Simulation summary

Formula; Space group; System; Theory; Remark; WF [eV]; observed
rutile VO2; P42/mnm; (100) surface, 11.3 Å film; r²SCAN+rVV10; -; 5.98; VO2 (P21/c): work function 4.81 eV
La-Ni-Ga compound La3Ni4Ga2; C2/m; (010) slab, film 6.3 angstroms in thickness; PBEsol; -; 3.22; -
magnesium nickel silicide MgNi2Si2; -; (100) film, about 11 Å thick, orientation given in the ordered crystal's axes, with scandium in place of the outermost magnesium; PBEsol; -; 4.58; -
W-Ag compound WAg; Cmme; (100) slab, film 9.4 angstroms in thickness; r²SCAN+SOC; -; 4.03; -
potassium manganese telluride KMnTe2; I-4m2; (100) slab, film 10.7 angstroms in thickness; vdW-DF-C09; -; 3.53; -
yttrium iron silicide YFeSi; P4/nmm; (100) slab, film 12.0 angstroms in thickness; rev-vdW-DF2; -; 3.76; -
Nb-Pt compound NbPt3; -; (100) film, thickness of about 9 Å, with substitution of the outermost Pt by Au; HSE06; -; 5.11; -
MgPd6Ag5; Cmmm; (010) surface, 18.0 Å film; HSE06; doubtful; 4.71; -
(11-20)-oriented Hf2GeN surface; P63/mmc; film 6.4 angstroms in thickness; HSE06; -; 3.87; -
titanium cobalt nickel silicide Ti2Co2NiSi4; P-3m1; (11-20) slab, film 3.8 angstroms in thickness; HISS; -; 4.18; -
scandium bismuth selenide Sc5BiSe4; Immm; (010) slab, film 8.3 angstroms in thickness; r²SCAN+SOC; -; 3.05; -
Mg-Ni-Ga compound Mg2NiGa3; Cmcm; (010) slab, film 8.5 angstroms in thickness; HSE06; -; 3.90; -
Y-Ni-Ga compound Y2Ni2Ga; Immm; (010) slab, film 13.2 angstroms in thickness; HSE06; -; 3.45; -
(001)-oriented A15 molybdenum surface; -; film 8.1 angstroms in thickness; PBEsol; -; 4.31; Mo (Im-3m): work function 4.5 eV (single crystal, (001) face, thermionic emission)
Ti-Mo-Cu compound Ti3MoCu2; P4/mmm; (110) slab, film 8.9 angstroms in thickness; HSE06; -; 4.38; -
Ir-Co-Al compound IrCo2Al; P4/mmm; (110) slab, film 5.5 angstroms in thickness; r2SCAN; -; 4.54; -